First-principles data

[rev-vdW-DF2] step 1,3-cyclohexadiene* → cyclo[CH2CHCHCHCHCH]* + H* on Ru(0001) bearing a precoverage of 2.0 CH2CHCHCH2 per nm², 1.02 nm² cell, chd: 1,3-cyclohexadiene (remark: this method missed its lab check on clean surfaces' barriers; the barrier may be too high, as the path starts above the reactants' lowest state): activation barrier from the adsorbed reactant = 0.37 eV, energy of the transition state less that on the clean surface, both relative to the gas = 0.85 eV
[optB88-vdW//rev-vdW-DF2] CH3OH* → CH2OH* + H* on Cp-precovered Ir(211) (1.6 Cp/nm²), supercell area of 1.82 nm² (remark: the same calculation in rev-vdW-DF2 missed its lab check on clean surfaces' barriers): activation barrier from the adsorbed reactant = 0.57 eV, reverse activation barrier from the separately adsorbed products = 1.21 eV, energy of the transition state relative to the gas-phase reactant = -0.26 eV
[r2SCAN+rVV10//rev-vdW-DF2] elementary step CH3CH(CH3)OH(ads) → CH3C(CH3)OH(ads) + H(ads) on Mo(110) at a toluene precoverage of 1.1 nm⁻², supercell area of 1.75 nm² (remark: the same calculation in rev-vdW-DF2 missed its lab check on clean surfaces' barriers): activation barrier from the adsorbed reactant = 0.87 eV
[RPBE//rev-vdW-DF2] O3(a) → O2(a) + O(a) on Rh(211) precovered with 1.7 hexafluoroacetylacetonato ligands/nm², 1.78 nm² cell, hfac: hexafluoroacetylacetonate (remark: it may split as it lands; the layer has a lower arrangement that the search missed; the search may have missed a lower arrangement of the layer): activation barrier from the adsorbed reactant = 0.01 eV